Calculated properties

Compound	Symmetry	System	Method	Remark	Result
gaseous ZrCl(OH)3⁻	-	doublet, anion of: chlorotrihydroxozirconium	ωB97X-D3(BJ)	the ion is at best metastable	Zr-Cl distance 2.567 Å; shortest Zr-O distance (center to ligand) 1.998 Å; longest Zr-O distance (center to ligand) 2.028 Å; smallest Cl-Zr-O angle 86 degrees; largest Cl-Zr-O angle 159 degrees; smallest O-Zr-O angle 99 degrees
Al2O3	R-3c	corundum-type structure, in compression along [10-10], other stresses relaxed	DFT (r2SCAN)	not checked against measurements; in r2SCAN an instability sets in before the peak; the crystal gives way abruptly	ideal compressive strength (first peak of the true stress) 198.9 GPa; engineering compressive strain at the peak stress 25.5 %
a-InGaZnO$_{4}$ (cooled at 270 K/ps) with interstitial H	-	site-averaged	hybrid DFT (HSE06)	a learned potential made the glass; not checked against measurements; leaves out levels buried in the valence band, so may be too shallow; some of its traps are shallow in r2SCAN, and may ionise in a larger cell	filled Kohn-Sham defect level relative to the conduction band minimum (charge -1, as a hydroxyl beside two trapped electrons) -0.98 eV
AlN(10-10) with NH$_{2}$ and H coadsorbed one per site on all first-layer Al and N atoms respectively	-	band of the bend of NH bonded to Al and Hf (mixed with the rock of NH2 bonded to Al; the lower in wavenumber of 2 such; one mode per cell) at the reacting site after the step N-H* + Hf(NEtMe)4 → N-Hf(NEtMe)3* + HNEtMe, cell covering 0.9 square nanometres	rev-vdW-DF2	not checked against measurements; the product may have lower forms	infrared intensity (per cell, field normal to the surface) 3.1 km/mol
dissociative electron capture by gaseous ReO$_{2}$Cl to give ReO$_{2}$⁻ and atomic chlorine	-	-	PBE0-D3(BJ)//ωB97X-D3(BJ)	not checked against measurements	thermochemical threshold energy at 0 K 2.31 eV
zirconium	No. 194	O interstitial at the (0001) I2 stacking fault	DFT (r2SCAN)	-	distance from O to its nearest atom (on the lowest site in the fault) 2.241 Å; distance from O to its nearest atom (far from the fault) 2.268 Å; relaxation volume (far from the fault) 2.9 Å³
zinc monoxide	No. 186	Sb replacing O at the I$_{2}$ fault, (0001) plane,, in the q = -1 charge state	PBEsol on r2SCAN geometries	not checked against measurements	segregation energy (on the site nearest the fault plane, negative if bound, from the side of the polar fault on which the guest's energy is lower) -0.094 eV
N2 adsorbed on Si/Ti-terminated C54-TiSi2(131) (axes a < b < c)	-	-	rev-vdW-DF2	-	shortest bond from adsorbate N to surface Ti 2.01 Å; N-N bond length within the adsorbate 1.19 Å
hydrogen-free a-SiOC containing 9 at.% carbon (Si$_{42}$C$_{10}$O$_{64}$ cell)	-	reaction Si-O + H2 → Si-H + H-O of one molecule with one Si-O bond, one typical bond, r = 1.61 Å, θ(Si–O–Si) = 129°, nearest neighbors of attacked Si: 4 O, of leaving O: 2 Si	PBE0-D3(BJ) on r2SCAN+rVV10 geometries	not checked against measurements; the glass is a bond-switching model	energy of the molecule beside the bond before it reacts (relative to the free gas and the empty glass) 0.26 eV
CuAl2	I4/mcm	free-standing 1.72 nm diameter [001] nanowire, 78 atoms per repeat, as Al52Cu26	DFT (r2SCAN)	not checked against measurements	excess energy over the bulk crystal (0 K) 0.296 eV/atom; excess energy per nominal surface area (0 K) 1.42 J/m²
Mo thermal ALD on Mo(110) with MoF6 as the precursor and (CH3)2NNH2 as the co-reactant	-	doses: 10 Pa for 2 s then 100 Pa for 10 s, with 5 s purges	a mean-field microkinetic model on rev-vdW-DF2 (worse than guessing on published processes)	this model missed its lab check; no growth of Mo, with solid MoF3 favoured; that may be false, as this functional puts deposition too far uphill	net Mo growth per cycle (300 °C) 0.00 atoms/nm²; net Mo growth per cycle (400 °C) 0.00 atoms/nm²
an isolated pair of neutral Be and S atoms	-	lowest electronic state found, relative to the separate atoms	scalar-relativistic r2SCAN	not checked against measurements	interaction energy (0.7 Å apart) 73.81 eV; interaction energy (0.8 Å apart) 49.12 eV; interaction energy (0.9 Å apart) 32.97 eV; interaction energy (1 Å apart) 21.07 eV; interaction energy (1.1 Å apart) 12.14 eV; interaction energy (1.2 Å apart) 5.821 eV
monoclinic hafnium(IV) oxide	No. 14	Fe$_{\mathrm{i}}$, charge 0, spin 1, about C1 symmetry, nucleus: O with 1 Fe at 2.04 Å and 4 Hf at 2.16 to 2.32 Å, 2.04 Å from the atom with the most spin	r2SCAN on HSE06 geometries	-	quadrupole coupling eQVzz/h of ¹⁷O -2.18 MHz; net spin on the atom (in its Voronoi cell) 0.003 electrons
tetragonal (P42/nmc) Hf0.5Zr0.5O2 with Mg on 3.12% of the cation sites and compensating vacancies on 1.56% of the O sites	-	clamped to the polar phase's (111) plane at +1% biaxial strain, in its own lowest orientation, one quasi-random Zr16Hf15MgO63 cell	r2SCAN+rVV10	the tetragonal cell is distorted, and is tetragonal only on average	effective coordination number of O 3.3; mean bond length of O 2.138 Å
gaseous Zn(O2CH)2	-	name: bis(formato)zinc	ωB97M-V//ωB97X-D3(BJ)	-	change in the cation's energy on relaxing from the neutral's geometry (the cation is rearranged) -0.92 eV
the second transition state in the aqueous cleavage of the Si-H bond of SiH(SiH3)2-H (a cluster model of silicon) by HF2⁻	-	3 further explicit waters, etchant at 1 mol/L, associative path; at this point: Si-H breaks and H transfer	ωB97M-V/SMD//B3LYP-D4	-	Si-H Wiberg bond order (bond to the leaving group) 0.35; intrinsic atomic orbital charge on the central Si 0.57 e; intrinsic atomic orbital charge on the leaving H -0.29 e